Calculated properties

DFT-r2SCAN gives the (10-14) facet of Sc3Hf2B4N3 (P6_3/mmc) an electron work function of 3.46 eV. DFT-r2SCAN gives the (114) surface of Ni4Pd2In2N (I4/mmm) (no spin) an electron work function of 4.74 eV. DFT-r2SCAN predicts that the (01-12) facet of TiTa6Fe6 (R-3m) has an electron work function of 3.96 eV. DFT-r2SCAN gives the (111) facet of Heusler ScPt2Al an electron work function of 4.62 eV. r2SCAN+rVV10 predicts that the (0001) facet of CsLi3Ba4Sb3 (P-6m2) has an electron work function of 1.75 eV. DFT-r2SCAN gives the (001) surface of Sc4V6C9 (C2/m) an electron work function of 3.07 eV. DFT-PBEsol gives the (10-11) facet of Hf3TaWSi3N (P-31m) an electron work function of 3.86 eV. DFT-r2SCAN gives the (11-1) surface of ScTi5N3 (C2/m) an electron work function of 3.10 eV. DFT-r2SCAN predicts that the (112) surface of HfTiPd2 (I4/mmm) has an electron work function of 3.94 eV. DFT-r2SCAN predicts that the (10-10) surface of Zr2Mo3C5 (P63/mmc) has an electron work function of 3.57 eV. DFT-r2SCAN predicts that the (103) facet of SrCu2Si2 (I4/mmm) has an electron work function of 3.50 eV. DFT-r2SCAN gives the (010) surface of LuSc2Ge3 (Cmcm) an electron work function of 2.73 eV. DFT-r2SCAN gives the (110) facet of Zr3Te (I-4) an electron work function of 3.22 eV. DFT-r2SCAN predicts that the (410) surface of FeB (Pnma) has an electron work function of 5.04 eV. DFT-r2SCAN gives the (221) facet of L12 YPd3 an electron work function of 3.89 eV. DFT-r2SCAN gives the (001) facet of LuRu2P2 (I4/mmm) an electron work function of 2.30 eV.